| compound | space group | system | functional | remark | result |
|---|---|---|---|---|---|
| CdMgS₂ | P3m1 | Ag incorporated on the Cd sublattice (site 2 of 3), 1/9 substitution | r2SCAN+rVV10 | - | substitution energy 2.3 eV |
| Ti₂HfSb | Cmcm | (0 0 1) slab, thickness t = 7.8 Å | r2SCAN+SOC | - | density of states within about 0.2 eV of the Fermi level 1.221 states/eV per atom |
| ScY₂Mg | P4mm | - | HSE06 | doubtful: it includes the strain energy of another functional's geometry | energy of formation 0.0 eV/atom |
| Ca2IrAgC | P4/mmm | neutral Ir vacancy, 30-atom cell | r²SCAN | - | mean outward shift of the defect site's first shell of neighbours 0.050 Å; largest shift of a host atom 0.050 Å |
| Mo₃VTa₂ | P4/mmm | (1 0 1) slab, thickness t = 11.9 Å | HSEsol | - | calculated band gap 0.0 eV |
| Pt2CuGa | P4/mmm | neutral Cu-on-Pt antisite, 32-atom cell, from the pure elements | PET-OMat-S (machine-learned potential) | - | defect formation energy 0.6 eV |
| In₃Ca₄ | R3̄ | - | PET-OMat-S (machine-learned potential) | - | bulk modulus 31 GPa |
| InPd₇ | - | (100) film, roughly 8 Å in thickness, outermost In sites occupied by Mg | PBEsol | - | work function 4.9 eV |
| Ge₃Si₅ | P4̄m2 | neutral Si antisite on the Ge site (site 1 of 2), 32-atom host supercell, Ge-rich regime | r²SCAN | - | defect formation energy 0.0 eV |
| In₂ZnSc | - | (001) film, film thickness ca. 7 Å, {0001} surface in the underlying hexagonal setting, Ga substitution at the outermost In positions | HSE06 | - | density of states within about 0.2 eV of the Fermi level 0.476 states/eV per atom |
| Ni₃P (trinickel phosphide) | P1 | S incorporated on the P sublattice, 1/8 substitution | HSE06 | doubtful: the average over energy may be far from the value at the Fermi level itself, and can even change the other way | density of states within about 0.4 eV of the Fermi level 0.363 states/eV per atom |
| Ti₈C₃N₂ | C2/m | - | r2SCAN+rVV10+SOC | - | density of states within about 0.4 eV of the Fermi level 0.461 states/eV per atom |
| Rb3KNa2Bi2 | P3m1 | neutral K-on-Rb antisite (next to 4 Bi, 3 Na and 4 Rb), 32-atom cell, from the pure elements | optB88-vdW | doubtful: it includes the strain energy of another functional's geometry | defect formation energy 0.0 eV |
| BiZnTi₆ | Pm3̄ | - | r2SCAN+rVV10 | - | density of states within about 0.4 eV of the Fermi level 1.292 states/eV per atom |
| ScSbSe₃ | R3m | - | PET-OMAD-S+D3(BJ) (machine-learned potential) | - | lowest optical phonon at the zone centre (negative if imaginary) 56.76 cm⁻¹ |
| ZnMnF₄ | Pnc2 | neutral vacancy on the F sublattice (next to 1 Mn and 2 Zn), supercell of 24 atoms | PBEsol | not the ground state | net spin moment of the cell 19 μB; largest spin moment on one atom 4.317 μB |
| CaPdIn2 | Cmcm | (001) surface, 15.5 Å film | r2SCAN+SOC | - | density of states within about 0.2 eV of the Fermi level 0.518 states/eV per atom |
| Co₆CaSb₄ | P6̄m2 | Ge incorporated on the Sb sublattice (9-fold site), 1/12 substitution | PBEsol | - | lattice constant a 7.117 Å; lattice constant c 3.828 Å; mean distance from the doped site to its 9 nearest neighbours 2.386 Å; change in volume per atom -1.613 % |
| Pd₄CaGe₂ | P4₂/mnm | (0 0 1) slab, thickness t = 5.8 Å | PBEsol | - | density of states within about 0.2 eV of the Fermi level 0.385 states/eV per atom |
| Hf5TiC2N4 | P-3m1 | neutral Ti-on-Hf antisite (site 2 of 3), 36-atom cell, from the pure elements | r²SCAN | - | defect formation energy 0.1 eV |
| Ag3Cu | P63/mmc | (10-10) surface, 9.7 Å film | PBEsol | - | surface energy 1.1 J/m2 |
| B2 PtAl | Pm-3m | (110) surface, 8.6 Å film | vdW-DF-cx | doubtful: it includes the strain energy of another functional's geometry | surface energy 1.3 J/m2 |
| GaCo₃Mn₂ | P3̄m1 | - | PBEsol+DMFT | - | largest lasting moment of a d shell in the paramagnet 3.233 μB; largest instantaneous moment of a d shell 3.455 μB |
| FeMn₄Ta₅ | P4/mmm | - | HSE06 | doubtful | density of states within about 0.2 eV of the Fermi level 0.225 states/eV per atom |
| InZnPtZr | - | (110) film, roughly 9 Å in thickness, outermost In sites occupied by Al | HSEsol | - | ionization energy 4.5 eV |
| GaIrS | Pmn2₁ | neutral vacancy on the S sublattice, supercell of 24 atoms | r²SCAN | - | mean outward shift of the defect site's first shell of neighbours 0.068 Å; largest shift of a host atom 0.261 Å |
| NiLa₂Ba₂Te₂O₁₂ | R3̄ | - | DD-r2SCANH | - | calculated widest gap near the Fermi level 5.336 eV; calculated gap between filled and empty levels 5.336 eV; largest spin moment on one atom 1.781 μB |
| Al₃PdY₃Si₂ | P6̄2m | (101̄0) slab, thickness t = 5.9 Å | LDA | - | calculated band gap 0.0 eV |
| Ti₂ScNaO₆ | R3 | - | optB88-vdW | - | calculated band gap 3.2 eV |
| In₂TlHg₃Y₃Mg₃ | Imm2 | - | PET-MAD-S 1.6 (machine-learned potential) | - | shear modulus (Hill average) 14.19 GPa; Young's modulus (Hill average) 39.20 GPa; highest zone-centre vibration of the computed cell 196.1 cm⁻¹; energy of mixing from MgYHgTl and MgYHgIn in the F-43m structure -0.876 meV/atom; Poisson's ratio (Hill average) 0.382; longitudinal speed of sound in a polycrystal 3.035 km/s |
| GaAl₃Hg₂Se₄Te₄ | C2 | - | HSE06 | - | volume 30 Å³/atom |
| YCaPS | R3m | - | TASK | - | hole mass (harmonic mean over directions) 0.540 m_e |